* Pd3Au12In (P4/mmm, tetragonal), neutral Pd vacancy (site 2 of 2), simulation box of 32 atoms: hybrid DFT (HSE06) density of states within about 0.4 eV of the Fermi energy 0.230 states/eV per atom
* (100) TaIr surface (Pmma, orthorhombic), 13.7 Å thick: DFT-PBEsol electron work function 4.5 eV
* (11-20) Ca4Ag2ZnGa surface (R-3m, rhombohedral), 12.8 Å thick: WC electron work function 2.3 eV
* UO2F2 (R-3m, rhombohedral), isolated sheet, 3 monolayers: SOGGA VBM depth below vacuum 8.6 eV
* La2Cu5Au (Amm2, orthorhombic): DFT-PBEsol density of states within about 0.4 eV of the Fermi energy 0.560 states/eV per atom, frequency of the highest optical mode at Γ in the computed cell 200.7 cm⁻¹, E_mix (ref. LaAu3 and LaCu3, both P63/mmc) -8.161 meV/atom
* LiCaGaN2 (P2_1/c, monoclinic), Co-on-Li substitution, x_Co = 25%: MGGAC total magnetic moment per cell 2 μB, highest spin moment of any atom 1.875 μB
* (11-20) PdAs2O6 surface (P-31m, trigonal), 7.4 Å thick: DFT-PBEsol VBM depth below vacuum 6.5 eV
* CaF2 (Fm-3m), (311) surface, 11.4 Å film: hybrid DFT (HSE06) VBM depth below vacuum 8.8 eV; vs observed: CaF2 (Fm-3m): ionisation energy 11.96 eV (printed as work function, counted from valence band top)